First-principles data

methylated a-SiO2 slab modeling SiOCH, bearing 2.8 Si-CH3 groups and 1.4 OH groups per nm², reaction [C4H9O3P]H* + Hf(NMe2)4 → [C4H9O3P]Hf(NMe2)3* + HNMe2 (Hf(NMe2)4 = tetrakis(dimethylamido)hafnium) at a full inhibitor layer of butylphosphonic acid (bound by BuPO3H2 + OH* → PC4H10O3* + H2O; 0.7 per nm²), 1.45 nm² surface unit cell, gas-phase pressure of 10 Pa
functional: transition-state theory on HSE06-D3(BJ)//r2SCAN+rVV10
remark: not checked against measurements; one patch of a glass that a learned potential made; the slab may have a lower form; with estimated vibrations
Arrhenius desorption energy E_des of the gaseous product, T = 250 °C: 0.65 eV
log10 of the desorption rate constant of the gaseous product in s⁻¹ at 250 °C: 11.4

monoclinic HfO2 (space group P21/c), interstitial N, charge +2, spin 1/2, about C1 symmetry, nucleus: Hf with 7 O at 2.03 to 2.26 Å and 1 N at 2.93 Å, 2.93 Å from the atom with the most spin
functional: DD-PBE0 on HSE06 geometries
net spin within the atom's Voronoi cell: 0.007 electrons

clean amorphous InGaZnO4, surface In atom (bonded to 3 O, and to Ru of the adsorbate; 0.7 Å below the adsorbate-free surface's top heavy atom) beside intact adsorbed RuCp2, adsorbate coverage of 0.86 per nm²
functional: HSE06 ΔSCF on r2SCAN+rVV10 geometries
remark: its lab check passed, but had no case like this; one small patch, and a learned potential made the glass; its calibration, in a metal, may not carry over; a bond of the surface opens
In 3d5/2 core-electron binding energy (CEBE) from the adsorbate-free substrate's vacuum level on a scale anchored to one measured line: 450.09 eV

bare Mo(110), F atom (bonded to C, and to Mo of the surface; F-C 1.54 Å, F-surface Mo 2.28 Å) of intact adsorbed hexafluorobutadiene, coverage 0.89 per nm²
functional: PBEsol ΔSCF on r2SCAN+rVV10 geometries
remark: its lab check passed, but had no case like this; at best metastable, as a reacted form is lower
BE(F 1s) relative to the Fermi edge with single-line experimental calibration: 684.87 eV

Si(CH3)2(OH)/Ru(0001)
functional: rev-vdW-DF2
minimum adsorbate–surface Si–Ru distance: 2.39 angstrom
minimum adsorbate–surface O–Ru distance: 2.23 angstrom
largest C-Si bond length inside the adsorbate: 1.91 angstrom
intra-adsorbate Si–O bond length: 1.76 angstrom

amorphous 10:1:1 indium-gallium-zinc oxide, In atom (bonded to 5 O and 1 H; to 6 O without the defect; 2.19 Å from the defect) at interstitial H (charge -1; as H on metal; nearest metals In at 1.9 Å, In at 2.2 Å, In at 2.6 Å, In at 3.2 Å and In at 3.3 Å)
functional: LAK on r2SCAN geometries
remark: such values missed their lab check, which had only other elements; a learned potential made the glass; usually not the lowest form at this charge
¹¹⁵In nuclear quadrupole coupling constant (C_Q): -253 MHz

amorphous Al2O3 with 7.2 F atoms/nm², surface Al atom (bonded to F and 3 O; 1.6 Å below the adsorbate-free surface's top heavy atom) beside intact adsorbed aniline, adsorbate coverage of 0.90 per nm²
functional: HSE06 ΔSCF on r2SCAN+rVV10 geometries
remark: its lab check passed, but had no case like this; one small patch, and a learned potential made the glass; the surface is metastable, as it has a lower form; a bond of the surface opens
ΔEB(Al 2p3/2) relative to the substrate line: -0.06 eV